DFT results

With ωB97M-V//r²SCAN+rVV10, we obtain for the ligand transfer F* + SiHCl(CH3)2 → H* + SiFCl(CH3)2, which hands H to a top In atom (originally bonded to 3 O and 3 F) on fluorine-terminated bixbyite-type In2O3(111) with a F surface density of 3.4 nm⁻² (1.78 nm² surface cell) (remark: r2SCAN+rVV10 missed its lab check on barriers) an activation barrier (from the adsorbed state) of 0.99 eV, a transition-state energy (relative to the separated reactants) of 0.45 eV, a reverse barrier (from the adsorbed products) of 0.94 eV and an overall barrier (largest rise from any state to a later one, desorption included) of 0.99 eV.

Calculations on the AsO⁻ + Cl dissociation channel of isolated AsOCl⁻ with ωB97M-V//ωB97X-D3(BJ) (remark: not checked against measurements) yield a dissociation energy at 0 K of 3.87 eV.

Calculations on the reaction hexyne → C6H9* + H* (by C-H scission; hexyne = 3-hexyne) on clean (111) facet of Pt (1.07 nm² supercell) with r²SCAN+rVV10 (remark: its electronic state is in doubt) yield a C-H distance at the transition state (a bond that the reaction breaks) of 1.53 Å, a lower bound on the transition state's imaginary frequency of 935 cm-1 and a zero-point correction to the transition-state energy (relative to the separated reactants) of -0.14 eV.

With r²SCAN+rVV10, we obtain for one Al adatom on freestanding perfect h-BN monolayer with the in-plane lattice expanded by 4% biaxially (remark: not checked against measurements) a barrier to pass through the sheet from where it lands of 4.70 eV.

With ωB97M-V//ωB97X-D3(BJ), we obtain for gaseous InH2(AsH3) (name: (arsine)dihydridoindium) a change in the cation's energy on relaxing from the neutral's geometry of -0.91 eV and a change in the anion's energy on relaxing from the neutral's geometry of -0.54 eV.

Calculations on ZrNiH in Cmcm (r2SCAN-optimized geometry with lattice parameters a < c < b) with PBEsol yield a mean Fermi velocity of 4.34 ×10⁵ m/s.

With ωB97M-V//ωB97X-D3(BJ), we obtain for H⁻ production by DEA to gas-phase H3PO3 with HOPHO2 as the neutral fragment (parent molecule: phosphonic acid) (remark: not checked against measurements) a thermochemical threshold energy at 0 K of 4.14 eV.

With harmonic transition-state theory on RPBE//rev-vdW-DF2, we obtain for the reaction Co(acac)3* → Co(CH3C(O)CHC(CH2)O)(acac)2* + H* on Si-terminated CoSi2(111) (acac: acetylacetonate) (remark: the reactant is unbound in this method, so this means little) a log10 of the forward rate constant in s⁻¹ (200 °C) of 4.2, a log10 of the forward rate constant in s⁻¹ (300 °C) of 5.8 and a log10 of the forward rate constant in s⁻¹ (400 °C) of 6.9.

With RPBE ΔSCF on r²SCAN+rVV10 geometries, we obtain for a surface Mo atom (bonded to 10 Mo, and to N of the adsorbate; 0.1 Å above the adsorbate-free surface's top heavy atom) beside intact adsorbed pyrrole on bare Mo(110) (coverage 0.89 per nm²) (remark: its lab check passed, but had no case like this) a core-level Mo 3d5/2 binding energy (from the Fermi level, calibrated to one measured line) of 227.88 eV and a core-level Mo 3d5/2 binding-energy shift (relative to the substrate's own line) of -0.02 eV.

With ωB97M-V//ωB97X-D3(BJ), we obtain for the gas-phase dissociation GaH2(SMe)⁺ → GaH(SMe)⁺ + H (remark: not checked against measurements) a dissociation energy at 0 K of 1.35 eV.

Calculations on the reaction Si-O + NH3 → Si-NH2 + H-O of one molecule with one Si-O bond in H-free amorphous silicon oxycarbide with 9 at.% C (Si42C10O64 model) (one bond selected for low E_TS, r = 1.67 Å, CN(attacked Si) = 4 O, CN(leaving O) = 2 Si, θ(Si–O–Si) = 158°) with r²SCAN+rVV10 (remark: this method missed its lab check on reaction energies; the glass is a bond-switching model) yield a free energy of reaction (each gas at 1 bar, 25 °C) of -0.21 eV, a free energy of reaction (each gas at 1 bar, 400 °C) of 0.39 eV and a free energy of reaction (each gas at 1 bar, 900 °C) of 1.16 eV.

Calculations on SiBr2Cl2 adsorbed on Si-terminated hexagonal MoSi2(10-11) with RPBE//rev-vdW-DF2 (remark: the same calculation in rev-vdW-DF2 missed its lab check) yield an adsorption energy (negative if bound) of 0.26 eV and a formation energy (against HCl(g), SiH4(g), HBr(g) and H2(g)) of -2.43 eV.

Calculations on an In atom (bonded to 5 O at 2.05 to 2.31 Å) (the higher in coupling of 2 such) in amorphous multicomponent oxide with In, Ga and Zn cations in a mole ratio of 3:1:1 (defect-free quenched configuration #2) with r²SCAN with semicore states (remark: such values missed their lab check, which had only other elements; a learned potential made the glass) yield a quadrupole coupling C_Q of ¹¹⁵In of -174 MHz.

With LC-ωPBE-D3(BJ)/SMD//B3LYP-D4, we obtain for the aqueous cleavage of the Si-O bond of Si(OSiH3)F2-OSiH3 (a cluster model of SiO2) by HCl (3 further explicit waters, etchant at 1 mol/L, its parts already together, associative path) (remark: this method missed its lab check) a Gibbs energy of the reactant complex relative to the separated reactants (25 °C) of 23.7 kJ/mol, a Gibbs energy of the first transition state relative to the separated reactants (Si-O forms, 25 °C) of 62.0 kJ/mol, a Gibbs energy of the first intermediate relative to the separated reactants (adduct, 25 °C) of 53.8 kJ/mol, a Gibbs energy of the second transition state relative to the separated reactants (Si-Cl forms and H transfer, 25 °C) of 88.9 kJ/mol, a Gibbs energy of the second intermediate relative to the separated reactants (adduct, 25 °C) of 75.1 kJ/mol and a Gibbs energy of the third transition state relative to the separated reactants (Si-O breaks, 25 °C) of 93.5 kJ/mol.

Calculations on the reaction Mo(N(CH3)2)(NH2)* → Mo(HN(CH3)2)(NH)* on Mo/N-terminated β-Mo2N(001) with RPBE//rev-vdW-DF2 (remark: this method puts whole depositions too far uphill) yield a reaction energy (each species adsorbed separately) of 0.62 eV.

With r²SCAN+rVV10//rev-vdW-DF2, we obtain for N(CH3)3* on Ni(111) (surface cell area 0.85 nm²) (remark: not checked against measurements) a mean adsorption energy per adsorbate (negative if bound) (1.2 per nm²) of -1.29 eV and a mean adsorption energy per adsorbate (negative if bound) (2.4 per nm²) of -1.04 eV.

Calculations on wurtzite GaN with Y on 33.3% of the cation sites ((0001) film at -2% biaxial strain, one quasi-random Ga32Y16N48 cell) with LDA (remark: the same calculation in HSE06 missed its lab check) yield a calculated band gap (counting any defect levels) of 2.02 eV.

With rev-vdW-DF2, we obtain for F in place of one Si atom 2.5 Å below the Si-terminated tetragonal WSi2(112) surface (remark: this method missed its lab check on pure metals; metastable, as the impurity lies over 1 eV lower away from the site) a substitution energy (F taken from gaseous HF minus ½ H2, Si returned to solid Si) of 3.14 eV and a segregation energy (from the like site 4.4 Å deep, negative if this site is favored) of -0.19 eV.

Calculations on Ni_Al in alpha-aluminium oxide in R-3c (lowest-energy structure taken separately for each charge) with DD-r²SCAN (remark: not checked against measurements) yield a transition level above valence band (0/-1) of 2.74 eV, a pressure coefficient of the transition level's height above the valence band (0/-1) of 22 meV/GPa and a pressure coefficient of the transition level's depth below the conduction band (0/-1) of 28 meV/GPa.

Calculations on the reaction of H3PO4 with Si(OH)3–OSi(OH)3 (model compound for SiO2) that cleaves the Si–O linkage in aqueous solution (associative attack at 1 molar etchant, with 3 more water molecules included explicitly) with ωB97M-V/SMD//B3LYP-D4 (remark: this method missed its lab check) yield a gas-phase electronic part of the Gibbs energy barrier at 25 °C of -73.1 kJ/mol, a continuum solvation part of the Gibbs energy barrier at 25 °C of 69.4 kJ/mol, a zero-point part of the Gibbs energy barrier at 25 °C of 15.0 kJ/mol, a thermal enthalpy part of the Gibbs energy barrier at 25 °C of -4.8 kJ/mol and an entropic (-TΔS) part of the Gibbs energy barrier at 25 °C of 68.1 kJ/mol.

With LAK on r²SCAN geometries, we obtain for an O atom (bonded to 2 In and 1 Ga; 3.74 Å from the defect) at interstitial H (charge -1; as H on metal; nearest metals Ga at 1.6 Å, In at 2.1 Å, In at 2.7 Å, Zn at 3.3 Å and In at 3.4 Å) in amorphous InGaZnO4 (a-InGaZnO4) (remark: such values missed their lab check; a learned potential made the glass; usually not the lowest form at this charge) a quadrupole coupling C_Q of ¹⁷O of 5.28 MHz.

With HSE06, we obtain for Cu_Si in 4H-carborundum in P63mc (4H polytype, charge -2, spin 1/2, on the hexagonal site of Si, about Cs symmetry, nucleus: Cu with 4 C at 2.01 to 2.05 Å, part of the defect and with the most spin) a net spin on the atom (in its Voronoi cell) of 0.467 electrons, a net p spin on the atom (in its PAW sphere) of 0.027 electrons and a net d spin on the atom (in its PAW sphere) of 0.400 electrons.

Calculations on cation-deficient wurtzite Al0.75Sc0.25N with 4.17% of cation sites vacant to compensate O on 12.5% of anion sites (fully relaxed Al34Sc12N42O6 supercell, one special quasi-random structure) with r2SCAN yield a static permittivity perpendicular to c (at fixed strain) of 8.76 and a static permittivity along c (at fixed strain) of 11.66.

Calculations on the reaction [C3H9O3Si]* + HfCl4 → Cl* + [C3H9O3Si]HfCl3* at a full inhibitor layer of trimethoxy(phenyl)silane (bound by SiPh(OMe)3 → SiC9H13O3* + ½ H2; 1.3 per nm²) on clean (110) facet of W (1.48 nm² supercell) with optB88-vdW//r²SCAN+rVV10 (remark: not checked against measurements; a lower path may exist; the top may be a constrained point on the way into the layer) yield a transition-state energy (relative to the separated reactants) of -0.97 eV.

Calculations on a single ruthenium adatom on Cu(111) whose surface layer is a quarter Ge with RPBE (remark: not checked against measurements; functionals disagree on its spin; the added element's arrangement is assumed) yield a hopping diffusion barrier in the easiest direction of 0.362 eV and a barrier for exchange with a surface atom of 0.224 eV.

Calculations on Ta_i in c-elemental silicon (charge +1, spin 1, about C3v symmetry, nucleus: Si with 4 Si at 2.33 to 2.36 Å, 4.82 Å from the atom with the most spin, mean of 3 alike) with PBEsol on HSE06 geometries (remark: the ground state is unsure; sensitive to the k-mesh) yield a net spin on the atom (in its Voronoi cell) of 0.023 electrons.

Calculations on the reaction H* + H* → H2(g) (recombinative desorption) at neighbouring atoms of two dimers in one row (Si-H and Si-H) on otherwise uncovered Si(001)-2×1 surface, one P atom buried just below the reacting site (2.36 nm² surface cell) with rev-vdW-DF2//r²SCAN+rVV10 (remark: not checked against measurements; a bare dimer is flat rather than buckled in some state; includes a rearrangement after desorption) yield a desorption energy of the gaseous product of -0.50 eV.

With DD-PBE0 on HSE06 geometries, we obtain for interstitial Ru in monoclinic HfO2 in P21/c (charge -1, spin 1/2, about C1 symmetry, nucleus: Hf with 7 O at 2.06 to 2.32 Å and 1 Ru at 2.68 Å, 2.68 Å from the atom with the most spin) (remark: hardly checked against measurements for such a metal; this charge is never the stable one; the isotropic part lacks core polarization) an isotropic ¹⁷⁷Hf hyperfine coupling a of 9.83 MHz and an axial ¹⁷⁷Hf hyperfine coupling b (A∥ = a + 2b) of 1.59 MHz.

Calculations on the gas-phase ion-pair formation e⁻ + GeCl2(SMe2) → GeCl2⁻ + Me2S⁺ + e⁻ with r²SCAN-D4//ωB97X-D3(BJ) (remark: not checked against measurements) yield a thermochemical threshold energy at 0 K of 7.74 eV.

Calculations on gaseous AlH(iBu)⁻ (singlet, anion of: hydrido(isobutyl)aluminium) with ωB97X-D3(BJ) yield a zero-point energy of 3.404 eV.

With r²SCAN with HSE06 band edges, we obtain for Sn_Pb in Pb2ZrTiO6 (lead zirconate titanate 50/50) in R3m (Wyckoff 3a site, 9-fold coordinated by O, mean neighbour distance 2.77 Å) (remark: the host's gap is unsure) a transition level above valence band (+2/0) of 1.35 eV and a transition level below conduction band (+2/0) of 2.53 eV.

With r2SCAN, we obtain for an O vacancy near the interface of amorphous HfO2 on amorphous SiO2 (1.5 Å into the amorphous SiO2 from interface 1, total charge +1, reaction: H in the O vacancy → the vacancy + H on a nearby anion) (remark: one path at one site in one model; more than one step, with one saddle converged; only H's modes are counted; not checked against measurements) a zero-point correction to the forward barrier (with hydrogen) of -0.075 eV, a zero-point correction to the forward barrier (with deuterium) of -0.053 eV, a zero-point correction to the reverse barrier (with hydrogen) of -0.145 eV, a zero-point correction to the reverse barrier (with deuterium) of -0.103 eV, a zero-point correction to the reaction energy (with hydrogen) of 0.070 eV and a zero-point correction to the reaction energy (with deuterium) of 0.050 eV.